First-principles data

Crystal & System & Functional & Remark & O 1s BE (vs. E_vac of the adsorbate-free surface, one-point calibration to experiment) [eV] & O 1s CLS relative to the substrate component [eV] \\
\hline
hydroxylated α-cristobalite SiO2(101) (single silanols, 4.9 OH/nm²) & surface O atom (bonded to Si, and to Hf of the adsorbate; 0.4 Å below the adsorbate-free surface's top heavy atom) beside the adsorbed product of the step O-Hf(NEtMe)3* + H → O-Hf(NEtMe)2(NMeCHMe)* + H2 (earlier: Hf(NEtMe)4 binds at O-H and loses NEtMe as HNEtMe), areal coverage of 0.61 per square nanometer & PBEsol ΔSCF on r2SCAN+rVV10 geometries & its lab check passed, but had no case like this; the product may have lower forms & 536.32 & -1.62 \\